MnSnO₄ (manganese tin oxide) (space group Cmmm, #65) was studied in r2SCAN+U, where its highest magnetic moment on any atom equals 2.65 μ_B, its saturation magnetisation μ_0M_s equals 0.00 T and its E(lowest non-FM order) − E(FM) equals -4 meV per magnetic atom.
AsFeSe (space group P2₁2₁2₁, #19) was studied in r²SCAN, where its total magnetic moment per atom equals 0.00 μB per atom.
the Dy-Mg-Bi compound Dy₄MgBi₅ (space group R3̄m, #166) was studied in r²SCAN, where its E_form equals -0.88 eV per atom.
Within r2SCAN+rVV10, SrNi₃O₆ (strontium nickel oxide) (space group C2/m, #12) is found to have a mass per unit volume of 4.97 g/cm^3 and a cohesive energy per atom of 4.93 eV per atom.
Within r²SCAN, LaZnGe (space group P63/mmc) is found to have a total magnetic moment per atom of 0.00 μB per atom.
RbZn₂GaAs₃ (rubidium zinc gallium arsenide) (space group P4₂/mmc, #131) was studied in r2SCAN+rVV10, where its cell volume per atom equals 24.1 A^3/atom.
OsO2 (space group Pbcn) was studied in GGA-PBEsol, where its calculated band gap equals 0.00 eV.
Within r²SCAN, Lu₂WO₆ (lutetium tungsten oxide) (space group Fddd, #70) is found to have a bulk modulus B0 of 161 GPa.